First-principles data

GeSi₅ in P2/c, +1% biaxial strain in the (001) plane | TPSSh | calculated electronic band gap: 0.91 eV
Ti₂CoNiSi₄ in Pm | AM05 | mean density of states in a window of roughly ±0.2 eV centred on E_F: 0.425 states/eV per atom
TaW₄MoAs₆ in P3m1, +1.6% uniaxial strain along [0001], other dimensions held | SevenNet-0 (machine-learned potential) | strain energy per atom: 6.294 meV atom⁻¹ | longitudinal stress in uniaxial tension (+) or compression (−): 6.942 GPa
SiPd2 in I4/mmm | DFT (r2SCAN) (remark: doubtful) | mean magnitude of the group velocity on the Fermi surface: 8.284 10⁵ m/s
YLuZn₂P₂O₂ in P2/m | hybrid DFT (HSE06) | calculated electronic band gap: 1.86 eV
Sc4Se in Cmce | DFT (r2SCAN) | enthalpy of formation: -0.58 eV/atom
Mn₄Fe₃Ni in P4̄m2 | MEAM (force field) (remark: without LO-TO splitting) | highest-frequency Γ mode without LO–TO splitting: 232 cm⁻¹
Ca₃Ag₃As₂Sb in P6̄2m | MACE-MPA-0 (machine-learned potential) | min. optical phonon freq. at Γ (imag. as negative): 56.47 cm⁻¹
SrAg₂S₂ in I4₁/amd | hybrid DFT (HSE06) | volume per atom: 24.3 Å3/atom
TaCr₂Co₅ in Cmmm | DFT (PBEsol) | Debye temperature from elastic constants: 510.5 K
HfPd2Se6 in C2/m, -1% biaxial strain in the (010) plane | hybrid DFT (HSE06) (remark: doubtful) | calculated electronic band gap: 0.22 eV
ordered Ga₀.₂Al₀.₈N in Imm2 | DFT (PBEsol) (remark: without LO-TO splitting) | highest-frequency Γ mode without LO–TO splitting: 777 cm⁻¹
LiNbO3-type magnesium metatitanate in R3c | hybrid DFT (HSE06) | lattice parameter a: 5.060 Å | unit-cell parameter c: 13.70 Å | calculated density: 3.942 g/cm³ | ⟨d_NN⟩: 1.882 Å | distance from magnesium to the closest atom in its first coordination shell: 2.046 Å | maximum distance from Mg to its first-shell neighbors: 2.139 Å [experimental value: a = 5.077, c = 13.716 Å (LiNbO3-type, quenched from 21 GPa and 1600 °C, measured at ambient pressure, powder X-ray diffraction); MgTiO3 (R-3): density = 3.85 g/cm³]
MgMn₃SeSTe₂ in Cm, on the lattice of MgCd3SeSTe2 | BLYP | magnetic moment: 1.88 μB/atom
Cu₂Al₄AsPSe₄ in C222 | HSE12s | calculated min. direct gap: 2.064 eV
Mg₄In₃Cd in P4/mmm | PET-OMat-S (machine-learned potential) (remark: doubtful: it relaxed to a cell whose proportions differ from the given one's by over 8%) | enthalpy of formation: -0.10 eV/atom
Co₄AgCu in Amm2 | SOGGA (remark: doubtful: it includes the strain energy of another functional's geometry) | enthalpy of formation: 0.28 eV/atom
FeGaAl in I4mm | DFT (r2SCAN) (remark: doubtful: the gap is so narrow that the bands may be inverted) | hole effective mass (harmonic mean over directions): 0.234 m0
ordered MgZr₀.₅Ti₀.₅O₃ in R3 | hybrid DFT (HSE06) | absorption edge at α = 10 μm⁻¹: 5.453 eV | reflectance at 589 nm: 11.71 % | 589 nm refractive index: 2.041 | 589 nm extinction coefficient: 0.000 | 193 nm refractive index: 2.219 | 193 nm extinction coefficient: 0.903
TiMo₅Al₂ in P4̄m2 | SevenNet-l3i5 (machine-learned potential) (remark: without LO-TO splitting) | highest-frequency Γ mode without LO–TO splitting: 352 cm⁻¹
Co₂Ag₃Cu₂ in C2/m | DFT (PBEsol) | lattice parameter a: 8.443 Å | cell parameter along the b axis: 3.839 Å | unit-cell parameter c: 5.882 Å | calculated density: 9.981 g/cm³ | ⟨d_NN⟩: 2.461 Å | lattice angle β of the conventional cell: 97.13 °
Mg8TiSi3S16 in Pm | B3PW91 | calculated electronic band gap: 3.54 eV
Hf₂Zr₂N₃ in R3m, +1.6% uniaxial strain along [0001], other dimensions held | PET-MAD-S 1.6 (machine-learned potential) | strain energy per atom: 3.501 meV atom⁻¹ | longitudinal stress in uniaxial tension (+) or compression (−): 5.236 GPa
Zn₄Hg₃Se₃Te₄ in R3m | SevenNet-0 (machine-learned potential) | volume per atom: 29.8 Å3/atom
NbV₂P in Cmcm | PET-MAD-S 1.6 (machine-learned potential) | volume per atom: 14.1 Å3/atom
MgCd₃Zn₂S₆ in P3m1, -3% biaxial strain in the (11-20) plane | DFT (r2SCAN) | electron effective mass m*: 0.20 m0
Cd₂CoC₁₀N₄O₈H₁₄Cl₄ in P1̄ | DFT (PBEsol) (remark: doubtful) | incompressibility: 18 GPa
ScIn2B2N5 in R3m | DFT (PBEsol) | volume per atom: 11.3 Å3/atom
Sc₂NbSbO₈ in Cmmm, on the lattice of Sc2BiSbO8 | DFT (r2SCAN) | hole effective mass (harmonic mean over directions): 1.974 m0 | polycrystalline shear modulus in the Voigt-Reuss-Hill approximation: 93.28 GPa | E_Hill: 234.9 GPa | polycrystalline Poisson's ratio ν (Hill average): 0.259 | longitudinal sound speed in the polycrystalline material: 7.719 km s⁻¹
C₂H₄N₂NiS₄ in P2₁/c | hybrid DFT (HSE06) | electron effective mass m*: 2.91 m0
AlInSi2S6 in P312 | r²SCAN+D3(BJ) | hole effective mass (harmonic mean over directions): 1.851 m0 | polycrystalline shear modulus in the Voigt-Reuss-Hill approximation: 21.88 GPa | E_Hill: 55.42 GPa | C11: 153.8 GPa | C12: 43.82 GPa
ordered In₀.₅Al₀.₅N in Pca2₁ | PET-MAD-S 1.6 (machine-learned potential) | volume per atom: 12.7 Å3/atom